[r²SCAN+rVV10] V2NiO6 (Amm2), (010) surface plane, 8.0 Å thick: net spin moment = 0.22 μ_B/atom
[HSE06] MnSrCs2Br6 (P-3m1), (10-10) surface plane, 20.0 Å thick: net spin moment = 0.50 μ_B/atom
[rev-vdW-DF2] Mo2VTaS6Se2 (Pm): net spin moment = 0.07 μ_B/atom
[PBEsol] AlCuAgMn (F-43m): net spin moment = 0.90 μ_B/atom
[r2SCAN] ZnNi4 (R-3m), (10-11) surface plane, 6.5 Å thick: net spin moment = 0.53 μ_B/atom
[r2SCAN] CrRbF6 (R-3), (11-20) surface plane, 7.5 Å thick: net spin moment = 0.12 μ_B/atom
[HSE06] FeRbO6I (P312), (11-20) surface plane, 10.1 Å thick: net spin moment = 0.33 μ_B/atom
[r²SCAN+rVV10] NiK2Cl5 (I4mm): net spin moment = 0.12 μ_B/atom
[HISS] TlCrVI6 (P312), (11-20) surface, 3.5 Å film: net spin moment = 0.67 μ_B/atom
[HISS] Au2Ni (C2/m), (001) surface plane, 20.1 Å thick: net spin moment = 0.34 μ_B/atom
[HSE03] V2O3 (R-3): net spin moment = 0.80 μ_B/atom
[r2SCAN] Ni5Pd (P-6m2), (11-20) surface plane, 7.6 Å thick: net spin moment = 0.72 μ_B/atom